Computed values

RPBE//r2SCAN+rVV10 predicts that the etch step F2(g) → F (on a further Si) + F (on the site's neighbour Si and the site's own Sn), with the surface's Si-Sn (the named bond) parted (the first reaction of F2 near the Sn-Si back bond of (*Si)2SnF2; once the site has reacted with 1 F2; Sn in place of the reacting Si atom) on F-Si(100) surface (2×1, 1 F on each dimer atom) (supercell cross-section 1.18 nm²) (remark: r2SCAN+rVV10 missed its lab check on barriers; another bond may react more easily; the saddle may be that of another motion) has an activation barrier (from the adsorbed state) of 0.07 eV, a transition-state energy (relative to the separated reactants) of 0.27 eV, a reverse barrier of 5.31 eV and an overall barrier (largest rise from any state to a later one) of 0.27 eV.
r2SCAN predicts that interstitial H in amorphous InGaZnO4 of low density (5.24 g/cm³) (168-atom sample no. 1, Fermi level at the conduction band minimum, against ½H2) (remark: a learned potential made the glass; the activation energy is too high, to judge by measurements) has a lowest formation energy plus long-range migration barrier (charge +1) of 0.21 eV.
HSE06 gives the P_{O} defect in magnesium oxide MgO (charge +2, spin 1/2, about C2 symmetry, nucleus: Mg with 5 O at 1.93 to 2.18 Å and 1 P at 2.41 Å, 2.41 Å from the atom with the most spin, mean of 2 alike) (remark: this charge is never the stable one; the isotropic part lacks core polarization) a principal ²⁵Mg hyperfine value (smallest in size) of -7.07 MHz, a principal ²⁵Mg hyperfine value (middle in size) of -7.08 MHz and a principal ²⁵Mg hyperfine value (largest in size) of -13.2 MHz.
transition-state theory on rev-vdW-DF2//r2SCAN+rVV10 gives the reaction O-Hf(C5H5)(NMe2)2* + H2O → O-Hf(C5H5)(NMe2)(OH)* + HNMe2 (co-reactant's ligand exchange; following O-H* + HfCp(NMe2)3 → O-Hf(C5H5)(NMe2)2* + HNMe2; the grafted Hf is bonded to two O and one OH of the surface) on hydroxylated monoclinic HfO2(001), with 7.6 bridging OH per nm² (1.06 nm² cell) (remark: r2SCAN+rVV10 missed its lab check on barriers; a higher saddle may lie on the way; the barrier may be largely the molecule's release from another site) a log10 of the rate constant of crossing the barrier in s⁻¹ (from the adsorbed state, 300 °C) of 5.0 and a log10 of the rate constant of crossing the barrier in s⁻¹ (from the adsorbed state, 400 °C) of 6.1.
LAK gives the Pd-Sn compound PdSn (Pnma, orthorhombic) (relaxed using the r2SCAN functional, b the shortest axis and c the longest) a ballistic conductance per area (across the (001) plane) of 0.370 ×10¹⁵ S/m², a ballistic conductance per area (across the (100) plane) of 0.459 ×10¹⁵ S/m², a ballistic conductance per area (across the (010) plane) of 0.451 ×10¹⁵ S/m², a ballistic conductance per area (across the (110) plane) of 0.475 ×10¹⁵ S/m², a ballistic conductance per area (across the (101) plane) of 0.461 ×10¹⁵ S/m² and a ballistic conductance per area (across the (011) plane) of 0.442 ×10¹⁵ S/m².
PBEsol gives Pca2₁ HfO2 with 6.25% Sn on the cation sites ((111) thin film under -2% epitaxial strain, equal biaxial, one Hf30Sn2O64 SQS supercell, single-domain, Cartesian 1 along the longest lattice vector of the polar cell, 3 along +P with fluorite as the zero of polarization) (remark: not checked against measurements) a piezoelectric constant d33,f of a clamped film (along its normal) of -2.57 pm/V.
transition-state theory on rev-vdW-DF2 on r2SCAN+rVV10 geometries gives one H2 molecule in amorphous Si2N2O (remark: not checked against measurements; a learned potential made the glass; uncertain by an order of magnitude or more; a real film may be far more permeable) a log10 of the permeability in mol/(m s Pa) (dilute gas, 25 °C, median over 5 cells) of -35.6, a log10 of the permeability in mol/(m s Pa) (dilute gas, 200 °C, median over 5 cells) of -27.4, a log10 of the permeability in mol/(m s Pa) (dilute gas, 400 °C, median over 5 cells) of -23.2 and a log10 of the permeability in mol/(m s Pa) (dilute gas, 900 °C, median over 5 cells) of -19.0.
RPBE//PBE0-D3(BJ) gives the gas-phase reaction SiH2I2 → SiHI + HI (remark: the same calculation in ωB97M-V missed its lab check on main-group barriers; the saddle lies below the separated products) an activation enthalpy at 298 K (one step) of 219.6 kJ/mol.
HSE06-D3(BJ)//r2SCAN+rVV10 predicts that the reaction Hf(NMe2)4 → Hf(NMe2)3* + NMe2* (Hf(NMe2)4 = tetrakis(dimethylamido)hafnium) at a full inhibitor layer of aniline (bound by aniline + OH* → C6H6N* + H2O; 4.2 per nm²), less one molecule per cell, on Cu2O(100) with a bridging OH density of 5.6 nm⁻², as a model of the native oxide on Cu (simulation cell cross-section 1.43 nm²) (remark: not checked against measurements; the top may be a constrained point on the way into the layer) has a transition-state energy (relative to the separated reactants) of 1.26 eV.
r2SCAN+rVV10 predicts that Al(NEt2)3 adsorbed on α-cristobalite SiO2(101) with 4.9 single silanols per nm² (coverage 0.61 per nm², reacted: AlC12H31N3 (with H from the surface, on O)) (remark: this method missed its lab check; counts from the monomer, though the vapour can be largely dimers; other products may be lower) has a reactive adsorption energy from the gas (negative if exothermic) of -3.31 eV.
PBEsol on HSE06 geometries gives a vacancy of Ge in zinc-blende SiGe (F-43m) (an ordered alloy, charge -1, spin 1/2, about Cs symmetry, nucleus: Si with 3 Ge at 2.42 to 2.46 Å, with the most spin) (remark: a lower, rearranged state exists; the state is in doubt; the ground state is unsure) a net spin on the atom (in its Voronoi cell) of 0.204 electrons.
ωB97M-V//PBE0-D3(BJ) predicts that the gas-phase reaction AlH2(NHMe) → AlH + MeNH2 (remark: not checked against measurements; the program warned about an electronic state) has an activation enthalpy at 298 K (one step) of 286.9 kJ/mol, a Gibbs energy of activation at 298 K and 1 bar (one step) of 285 kJ/mol, a Gibbs energy of activation at 500 K and 1 bar (one step) of 284 kJ/mol and a Gibbs energy of activation at 700 K and 1 bar (one step) of 284 kJ/mol.